DFT results

1. Ti4Al5 (I4/mmm), neutral He interstitial, 27-atom cell: DFT (PBEsol) density of states within about 0.4 eV of the Fermi level 0.683 states/eV per atom
2. tetragonal TiMnPd14 (P4/mmm, tetragonal): r2SCAN meta-GGA density of states within about 0.4 eV of the Fermi level 0.966 states/eV per atom, spin polarisation near the Fermi level -8.97 %, largest spin moment on one atom 4.248 μB
3. Hf3Rh2CuGaAl2 (Cm), Sn substituting for Al, 1 in 6: HSE06 hybrid DFT (remark: doubtful: the average over energy may be far from the value at the Fermi level itself, and can even change the other way) density of states within about 0.4 eV of the Fermi level 0.239 states/eV per atom
4. tetragonal Ca2MgPt4Sn3 (P-4m2, tetragonal): DFT (PBEsol) density of states within about 0.4 eV of the Fermi level 0.518 states/eV per atom
5. Nb5S2 (P-1): r2SCAN+D3(BJ) density of states within about 0.4 eV of the Fermi level 0.656 states/eV per atom
6. hexagonal ScRh6As4 (P-6m2, hexagonal), neutral rhodium monovacancy (VRh) (11-fold site), 33-atom cell: DFT (PBEsol) density of states within about 0.4 eV of the Fermi level 0.514 states/eV per atom
7. orthorhombic V2FeGa (Ama2, orthorhombic), neutral antisite iron on the vanadium sublattice (Fe(V)) (site 1 of 2), 32-atom cell: DFT (PBEsol) density of states within about 0.4 eV of the Fermi level 0.779 states/eV per atom
8. IrRh (R-3m), Cu substituting for Ir, 1 in 16: r2SCAN meta-GGA density of states within about 0.4 eV of the Fermi level 1.076 states/eV per atom